Simulation summary

- SrBaK2As2 (R3m): r2SCAN+rVV10 with independent particles and HSE06's gap, where absorption reaches 1 per μm (remark: by direct transitions alone, 0.35 eV above the indirect gap) photon energy at α = 1 × 10⁴ cm⁻¹ 1.94 eV
- GaZn3NaO5 (P1), gap: HSE06, wavelength: 589, thickness: 500: r2SCAN with independent particles and HSE06's gap, where absorption reaches 1 per μm photon energy at α = 1 × 10⁴ cm⁻¹ 3.15 eV
- InBa2O3Cl (P4/nmm): r2SCAN with independent particles and G0W0's gap, where absorption reaches 1 per μm (remark: by direct transitions alone, 0.69 eV above the indirect gap) photon energy at α = 1 × 10⁴ cm⁻¹ 4.58 eV
- Ge7SiAs8Se8 (Fdd2), gap: HSE06, wavelength: 589, thickness: 500: r2SCAN+rVV10 with independent particles and HSE06's gap, where absorption reaches 1 per μm (remark: by direct transitions alone, 0.15 eV above the indirect gap) photon energy at α = 1 × 10⁴ cm⁻¹ 2.45 eV
- Cs3Ge2Br9 (P3m1): r2SCAN+rVV10 with independent particles and HSE06's gap, where absorption reaches 1 per μm (remark: by direct transitions alone, 0.32 eV above the indirect gap) photon energy at α = 1 × 10⁴ cm⁻¹ 1.50 eV
- α-stannous sulfide (Pnma): r2SCAN with independent particles and vdW-DF3-opt2's gap, where absorption reaches 1 per μm (remark: by direct transitions alone, 0.29 eV above the indirect gap) photon energy at α = 1 × 10⁴ cm⁻¹ 1.08 eV
- AgTlTe (Pnma), gap: HSE06, wavelength: 589, thickness: 500: r2SCAN+rVV10 with independent particles and HSE06's gap, where absorption reaches 1 per μm (remark: by direct transitions alone, 0.23 eV above the indirect gap) photon energy at α = 1 × 10⁴ cm⁻¹ 1.31 eV
- KCuZnS2 (I-4m2): r2SCAN+rVV10 with independent particles and HSE06's gap, where absorption reaches 1 per μm (remark: by direct transitions alone, 0.09 eV above the indirect gap) photon energy at α = 1 × 10⁴ cm⁻¹ 2.66 eV